Within r²SCAN+rVV10, one hafnium atom on free-standing monolayer 1H-MoS$_2$ with oxygen in place of one sulfur of the upper face (at the site where it settles coming from above) (remark: this method missed its lab check) is found to have a height above the sheet's mid-plane of 2.24 Å. Within rev-vdW-DF2 on r²SCAN+rVV10 geometries, one Zn atom on a substrate-free 1H-WSe$_2$ single layer with an isolated Se vacancy in the upper atomic plane of Se (remark: not checked against measurements) is found to have a barrier to pass through the sheet from its deepest site of 4.09 eV. the gas-phase reaction Hf(CH3)2Cp2 + Si(NH2)4 → Hf(NHSi(NH2)3)(CH3)2Cp + CpH (second reactant: a molecular model of an amino group; surface modeled: silicon nitride) was studied in ωB97X-D3(BJ) (remark: the new group bends back onto the metal, which a surface may not allow), where its reaction entropy at 298 K and 1 bar equals 14.3 J/(mol K) and its zero-point contribution to the reaction enthalpy equals -3.5 kJ/mol. Within ωB97M-V with measured sublimation enthalpies, the reaction Rh(CH2CHCHCH2)Cp(g) + 2 HCHO(g) → Rh(s) + 9/2 C2H2(g) + 2 CO(g) + 3 H2(g) (remark: this method missed its lab check) is found to have a reaction enthalpy at 298 K of 8.07 eV.